DFT results

CCHCC* → CHC* + C2* on Ru(10-15) / RPBE//rev-vdW-DF2 (remark: not checked against measurements) / reaction energy (each species adsorbed separately) -0.92 eV
dissociative ionization of gas-phase SiCl3Br by electron impact to give SiCl3⁺ + Br + 2e⁻ / B2GP-PLYP-D3(BJ)//ωB97X-D3(BJ) (remark: not checked against measurements) / thermochemical threshold energy at 0 K 11.70 eV
adsorbed CH4 on amorphous InGaZnO4 at an OH coverage of 6.9 groups per nm², non-dissociative adsorption, θ = 0.86 nm⁻² / r²SCAN+rVV10 (remark: one small patch, and a learned potential made the glass; the surface is metastable, as it has a lower form) / net Bader charge on the adsorbate 0.00 e / vacuum level shift on adsorption 0.09 eV
α-gallium mononitride, Ge incorporated on the N sublattice, charge +2, spin 3/2, about C3v symmetry, nucleus: N with 4 Ga at 1.90 to 1.97 Å, 3.2 Å from the atom with the most spin, mean of 3 alike / HSE06 / principal ¹⁴N hyperfine value (smallest in size) 2.07 MHz / principal ¹⁴N hyperfine value (middle in size) 2.07 MHz / principal ¹⁴N hyperfine value (largest in size) 6.88 MHz / core-polarization part of the isotropic ¹⁴N hyperfine coupling -1.51 MHz
monoclinic zirconium(IV) oxide (space group P2_1/c, #14), H interstitial defect, charge 0, spin 1/2, about C1 symmetry, nucleus: Zr with 7 O at 2.13 to 2.26 Å and 1 H at 2.36 Å, with the most spin / HSE06 (remark: hardly checked against measurements for such a metal; this charge is never the stable one; much of the isotropic part may be the PAW potential's error; the isotropic part is numerically unsure by about 3 MHz; the orbital term is left out, and may be large; the isotropic part lacks core polarization) / isotropic ⁹¹Zr hyperfine coupling a 61.4 MHz
copper (space group Fm-3m, #225), impurity-diffusion jump of one iron atom into a neighboring copper vacancy, hop length 2.53 Å, hop vector (0, 0.5, 0.5) in units of the lattice vectors a, b, c / RPBE + a wind-force scattering model (remark: the same calculation in r2SCAN missed its lab check; the functionals differ widely) / electron-wind coefficient K, the wind's effective charge times the resistivity (negative if pushed along the electron flow) (current along the jump) -297 μΩ cm
Fe adatom on a free-standing 1H-TaS2 monolayer containing a single top-layer S vacancy / r²SCAN+rVV10 on rev-vdW-DF2 geometries (remark: not checked against measurements; noisy, as this method makes the sheet falsely magnetic) / barrier to pass through the sheet from where it lands (from above) 1.96 eV / barrier to pass through the sheet from where it lands (from below) 2.11 eV
Rb2Au3 (space group Immm, #71), r2SCAN-optimized geometry with lattice parameters a < b < c / r²SCAN + SOC / ballistic conductance per area (across the (001) plane) 0.0968 ×10¹⁵ S/m² / ballistic conductance per area (across the (100) plane) 0.252 ×10¹⁵ S/m² / ballistic conductance per area (across the (010) plane) 0.266 ×10¹⁵ S/m² / ballistic conductance per area (across the (110) plane) 0.303 ×10¹⁵ S/m² / ballistic conductance per area (across the (101) plane) 0.242 ×10¹⁵ S/m² / ballistic conductance per area (across the (011) plane) 0.249 ×10¹⁵ S/m²